Simulation summary

HSE06 gives Co2Si (space group P6_3/mmc, #194) a near-Fermi-level density of states (DOS, window half-width ≈ 0.2 eV) of 0.381 states/eV per atom.
GFN1-xTB (tight binding) gives 1T-TiS2 (+1.12% shear deformation between [11-20] and [1-100]) a near-Fermi-level density of states (DOS, window half-width ≈ 0.2 eV) of 1.666 states/eV per atom, a Fermi velocity averaged over the Fermi surface of 0.493 10⁵ m/s, an E_strained − E_unstrained of 0.308 meV/atom and a τ_shear of 0.508 GPa.
LDA gives La2NBi (space group P4/nmm, #129) a near-Fermi-level density of states (DOS, window half-width ≈ 0.2 eV) of 0.151 states/eV per atom.
sX-LDA gives HfPtCu4 (space group F-43m, #216) a near-Fermi-level density of states (DOS, window half-width ≈ 0.2 eV) of 0.301 states/eV per atom.
PBEsol gives In4PbS3 (space group I4/mmm, #139) a near-Fermi-level density of states (DOS, window half-width ≈ 0.2 eV) of 0.265 states/eV per atom, a G_Hill of 24.02 GPa, an aggregate Young's modulus Y (VRH) of 63.45 GPa, a stiffness matrix element C11 of 107.8 GPa, a stiffness matrix element C12 of 30.11 GPa and a stiffness matrix element C13 of 31.51 GPa.
PBEsol gives Ti4ZrN4 (space group I4/m, #87) a near-Fermi-level density of states (DOS, window half-width ≈ 0.2 eV) of 0.466 states/eV per atom.
AM05 predicts that RhNiCuSn (space group F-43m) (on the lattice of RhNiCuGa) (remark: doubtful) has a near-Fermi-level density of states (DOS, window half-width ≈ 0.2 eV) of 0.525 states/eV per atom and a maximum site-projected spin moment of 0.000 μ_B.
PBEsol predicts that Ni2GaGe (space group P6_3/mmc, #194) has a near-Fermi-level density of states (DOS, window half-width ≈ 0.2 eV) of 0.318 states/eV per atom, a G_Hill of 37.27 GPa, an aggregate Young's modulus Y (VRH) of 103.5 GPa, a stiffness matrix element C11 of 240.9 GPa, a stiffness matrix element C12 of 97.12 GPa and a stiffness matrix element C13 of 122.3 GPa.
r2SCAN predicts that Rh2PdZn3 (space group P4/mmm, #123) (pressurized to 4 GPa) has a near-Fermi-level density of states (DOS, window half-width ≈ 0.2 eV) of 0.355 states/eV per atom.
PBEsol predicts that ordered Ru2ZnSn0.5Ge0.5 (space group P4/mmm, #123) (using the Ru4Zn2GaGe cell parameters) has a near-Fermi-level density of states (DOS, window half-width ≈ 0.2 eV) of 0.941 states/eV per atom.
r2SCAN predicts that La4Sc (space group R-3m, #166) (pressurized to 2 GPa) has a near-Fermi-level density of states (DOS, window half-width ≈ 0.2 eV) of 1.461 states/eV per atom.
revTPSS predicts that Pd2CuIn (space group P4/mmm, #123) has a near-Fermi-level density of states (DOS, window half-width ≈ 0.2 eV) of 0.239 states/eV per atom and a Fermi velocity averaged over the Fermi surface of 6.513 10⁵ m/s.
HSE06 predicts that Ir5Si (space group Cmmm, #65) has a near-Fermi-level density of states (DOS, window half-width ≈ 0.2 eV) of 0.545 states/eV per atom.
vdW-DF3-opt1 predicts that RuPtGa2 (space group P4/mmm, #123) has a near-Fermi-level density of states (DOS, window half-width ≈ 0.2 eV) of 0.303 states/eV per atom and a Fermi velocity averaged over the Fermi surface of 5.440 10⁵ m/s.
r2SCAN gives Ag2CuGeS4 (space group I-4, #82) a near-Fermi-level density of states (DOS, window half-width ≈ 0.2 eV) of 0.732 states/eV per atom.
r2SCAN gives Mg3Y (space group Pm-3m, #221) a near-Fermi-level density of states (DOS, window half-width ≈ 0.2 eV) of 0.798 states/eV per atom, a Fermi velocity averaged over the Fermi surface of 4.970 10⁵ m/s, a directionally averaged bare plasma frequency of 5.000 eV and a product of resistivity and electron mean free path, averaged over directions of 11.62 10⁻¹⁶ Ω m².